Calculated properties

formula & symmetry & case & method & remark & result \\
\hline
monoclinic zirconium dioxide & P2$_{1}$/c & N$_{\mathrm{O}}$, charge +2, spin 1/2, on the O site with 3 Zr at a mean 2.09 Å, about C1 symmetry, nucleus: Zr with 6 O at 2.06 to 2.27 Å and 1 N at 2.26 Å, 2.26 Å from the atom with the most spin & PBEsol on HSE06 geometries & - & ⁹¹Zr quadrupole coupling constant C$_{Q}$ 20.6 MHz; ∫(ρ↑ − ρ↓) dV over the atom's Voronoi cell -0.003 electrons \\
HfZrO4 & Pc & vacancy of O, polar orthorhombic phase, Hf and Zr in alternate (001) planes, charge -1, spin 1/2, on the O site with 2 Hf and 2 Zr at a mean 2.19 Å, about C1 symmetry, nucleus: Zr with 6 O at 2.10 to 2.26 Å, 3.33 Å from the atom with the most spin & HSE06 & not checked against measurements & ⁹¹Zr quadrupole coupling constant C$_{Q}$ -35.2 MHz; η$_{EFG}$ 0.37 \\